Simulation summary

1. InLaCa2Se4 (P2/m, no. 10): MS1 average volume per atom 29 Å3/atom
2. ZrBaO3 (I4/mcm, no. 140), Bi on the Zr site, 1 in 8: r2SCAN substitution energy E_sub 8.8 eV
3. MoP2 (Cmc21), In substituting for Mo, 1 in 12: HSE06 density of states N(E) averaged over approximately EF ± 0.4 eV 0.150 states/eV per atom
4. InZnHfSc(110) (P4mm, no. 99), 4.5 Å film: optB88-vdW WF 3.3 eV
5. Al2GaTe3 (C2/m, no. 12), Cd on the Al site (next to 1 Al and 3 Te), 1 in 12: BLYP+D3(BJ) (remark: doubtful: the moment doesn't fit the electron count, so bands are partly filled on this k-mesh) net spin magnetic moment per cell 0.725 μB, largest local magnetic moment (spin contribution) 0.173 μB
6. AlGa3P3Sb(11-20) (R3m, no. 160), 9.9 Å film: r2SCAN+D4 calculated energy band gap 0.8 eV
7. ordered Rb0.4Na0.6Br(010) (C2/m, no. 12), 8.9 Å film: r2SCAN ionization energy 5.7 eV
8. ZrRuSb (F-43m): LDA (VWN) density of states N(E) averaged over approximately EF ± 0.4 eV 1.119 states/eV per atom
9. GaAu, (10-10) slab, about 10 Å thick: HSEsol+SOC calculated energy band gap 0.0 eV
10. SnCo2Mn (P4/mmm, no. 123), neutral Co-on-Sn antisite, 32-atom cell, from the pure elements: PBEsol ΔEf 1.0 eV
11. Ni8Ti(100) (I4/mmm, no. 139), 7.4 Å film: PBEsol density of states N(E) averaged over approximately EF ± 0.2 eV 1.561 states/eV per atom, spin polarization ratio near the Fermi energy -59.99 %, largest local magnetic moment (spin contribution) 0.653 μB
12. ordered InAs0.2Sb0.8(11-20) (R-3m, no. 166), 6.3 Å film: HSE06 (remark: doubtful) density of states N(E) averaged over approximately EF ± 0.2 eV 0.330 states/eV per atom
13. RbKS (Pnma), (010) surface, 9.9 Å film: PBEsol EA 1.3 eV
14. ordered Ba0.75Ca0.25F2 (I4/mmm, no. 139), neutral Ca-on-Ba antisite (site 2 of 2), 24-atom cell, from the pure elements: PBEsol (remark: doubtful: it relaxed to a cell whose proportions differ from the given one's by over 8%) ΔEf 0.2 eV
15. SrAu6Ge (R-3m), (11-20) surface, 13.7 Å film: HSE06 (remark: doubtful: it includes the strain energy of another functional's geometry) surface energy γ 0.7 J/m2
16. Ni2Ge3O8(110) (C2/m, no. 12), 14.6 Å film: PBEsol+DMFT long-time d-shell moment in the paramagnet (maximum over sites) 1.906 μB, largest instantaneous d-shell moment m_inst 1.934 μB
17. CsKMgPb (P21/m): PBEsol E_f -0.1 eV atom⁻¹
18. Ti11Sb5 (C2, no. 5), Bi on the Sb site (site 1 of 2), 1 in 10: PBEsol substitution energy E_sub 1.2 eV
19. Li2MgSiSe2S2 (C2, no. 5): PBEsol mass density 2.807 g/cm³, average nearest-neighbor distance ⟨dNN⟩ 2.280 Å, unit-cell edge length a 12.40 Å, length of lattice vector b 5.525 Å, c-axis length 5.510 Å, β (conventional cell) 115.3 degrees
20. Au (Fm-3m), (0001) surface, 9.8 Å film: r2SCAN surface energy γ 0.9 J/m2; vs measured: Au (fcc, Fm-3m): mean surface energy 1.4 J/m² (solid surface tension)
21. Ru5Pt (P-6m2): r2SCAN E_f 0.0 eV atom⁻¹
22. Co6IrTa (P4/mmm, no. 123), neutral Ir-on-Ta antisite, 32-atom cell, from the pure elements: r2SCAN+rVV10 (remark: doubtful: it includes the strain energy of another functional's geometry) ΔEf 0.5 eV
23. CrRuFeGe (R3m), Ga substituting for Ge, 1 in 8: PBEsol (remark: doubtful) net spin magnetic moment per cell 0.060 μB, largest local magnetic moment (spin contribution) 1.961 μB
24. GaPd2Y3 (P4/mmm, no. 123), Ti on the Y site (8-fold site), 1 in 12: PBEsol substitution energy E_sub 1.2 eV